First-principles data

DFT-LDA gives Co2AsSb [Cm] a DOS within ~0.4 eV of E_F of 0.667 states/eV per atom. GGA-PBE gives a (11-20) slab of Li2ClBr [P3m1] (4.0 Å film) a calculated smallest direct gap of 5.637 eV.